AlMo2 (Cmcm, orthorhombic) | r²SCAN | electron-phonon coupling constant λ: 0.452 | electrons' mean free path at 300 K: 6.254 nm
Ru2Rh (C2/c) | r²SCAN | electron-phonon coupling constant λ: 0.423 | electrons' mean free path at 300 K: 7.158 nm
RhRu2LaB2 (Cmmm, orthorhombic), fixed YRu2RhB2 cell | PBEsol | electron-phonon coupling constant λ: 0.425 | electrons' mean free path at 300 K: 5.935 nm
Al3CuNiCo (P3m1, trigonal), ε_biax = +1.6% in the (11-20) plane, all other strains zero | r²SCAN | electron-phonon coupling constant λ: 0.206 | electrons' mean free path at 300 K: 18.62 nm